Simulation summary

r²SCAN run on Mo₇WN₈ (C2/m, No. 12) finished: mean interatomic distance between molybdenum and its 6 nearest neighbouring atoms = 2.172 angstrom, mean interatomic distance between tungsten and its 6 nearest neighbouring atoms = 2.203 angstrom
GGA-PBEsol run on NbRh(100) (Pmma, No. 51), 20.4 Å thick film finished: calculated electronic band gap = 0.00 eV; vs expt.: bulk NbRh (L1_0, P4/mmm): band gap 0 eV (a metal, no gap)
DFT-LDA run on HgIn₄P₄S(112̄0) (R3m, No. 160), 6.2 Å thick film finished: calculated electronic band gap = 0.82 eV
MS-PBEl run on 2H-SiC (P6₃mc, No. 186), Au atom occupying a Si lattice site, 1 of 36 replaced (remark: doubtful: the moment doesn't fit the electron count, so bands are partly filled on this k-mesh) finished: net magnetic moment of the simulation cell (spin only) = 1.221 Bohr magnetons, largest on-site spin moment = 0.241 Bohr magnetons
PBEsol+DMFT run on SrNiGeN (P4/nmm), (100) surface, 7.5 Å film finished: maximum dynamically screened moment of a d shell in the paramagnetic state = 0.014 Bohr magnetons, largest instantaneous d-shell magnetic moment = 0.673 Bohr magnetons, quasiparticle mass enhancement = 1.012
r²SCAN+D3(BJ) run on LiBaGaP₂(100) (C2/m, No. 12), 10.8 Å thick film finished: E_vac − E_VBM = 3.27 eV
mBEEF run on TaRh₂Al(100) (I4/mmm, No. 139), 4.0 Å thick film finished: E_surf = 2.40 J m⁻²
GGA-PBEsol run on hcp Ba(101̄0) (P6₃/mmc, No. 194), 3.8 Å thick film finished: E_surf = 0.42 J m⁻²
GGA-PBEsol run on CsLuTe₂(112̄0) (R3̄m, No. 166), 8.8 Å thick film finished: CBM depth below vacuum = 2.61 eV
TASK run on ScInN₂ (P4̄m2, No. 115) finished: calculated widest band gap in the vicinity of the Fermi level = 2.217 eV, calculated gap between the highest occupied and lowest unoccupied levels = 2.217 eV
HSE run on pyrite-type GeN₂, F atom occupying a N lattice site, 1 of 16 replaced finished: calculated widest band gap in the vicinity of the Fermi level = 3.473 eV, calculated gap between the highest occupied and lowest unoccupied levels = 3.473 eV
r²SCAN run on HfTeSe₄ (C2/m, No. 12), nanosheet, 2-layer slab finished: orientationally averaged effective hole mass (harmonic average) = 0.223 m_0